* N adsorbed on Mo(100), weakest-bound N at 5.0 atoms/nm² (4/cell), most stable site, others still adsorbed: rev-vdW-DF2 height h of N above the top atoms of the bare surface 0.53 Å, N–Mo nearest-neighbour distance 2.07 Å, d(N–N) to the nearest other atom of the adlayer 4.45 Å, Bader net atomic charge Q(N) -1.39 e